DFT results

Q: What does r2SCAN+rVV10 give for MgZrSe3 [P2_1/m]?
A: The bulk/shear modulus ratio is 1.86, the longitudinal elastic wave velocity (vl) is 4.16 km s⁻¹, the speed of sound (transverse waves) is 2.33 km s⁻¹, the mean sound speed is 2.59 km s⁻¹, the Debye temperature is 268 K and the lower limit of lattice thermal conductivity is 0.59 W m-1 K-1.

Task: estimate the r²SCAN result for Ba3Ga2SnO8 [P-3m1].
Answer: bulk/shear modulus ratio 1.88, longitudinal elastic wave velocity (vl) 5.42 km s⁻¹, speed of sound (transverse waves) 3.02 km s⁻¹, mean sound speed 3.37 km s⁻¹, Debye temperature 402 K and lower limit of lattice thermal conductivity 1.0 W m-1 K-1

Task: estimate the r²SCAN result for CsRbCdPb [P2_1/m].
Answer: bulk/shear modulus ratio 2.11, longitudinal elastic wave velocity (vl) 1.97 km s⁻¹, speed of sound (transverse waves) 1.06 km s⁻¹, mean sound speed 1.19 km s⁻¹, Debye temperature 99 K and lower limit of lattice thermal conductivity 0.18 W m-1 K-1

Q: What does r2SCAN+U give for BaBi3Fe3TiO12 [R3]?
A: The bulk/shear modulus ratio is 2.16, the longitudinal elastic wave velocity (vl) is 4.75 km s⁻¹, the speed of sound (transverse waves) is 2.54 km s⁻¹, the mean sound speed is 2.84 km s⁻¹, the Debye temperature is 362 K and the lower limit of lattice thermal conductivity is 1.0 W m-1 K-1.